First-principles data

MgO (Fm-3m), Pd on Mg's site, charge -1, spin 1/2, about D4h symmetry by HSE06 -> spin population summed over all Mg atoms 0.00 electrons, spin population summed over all O atoms 0.22 electrons, spin population summed over all Pd atoms 0.78 electrons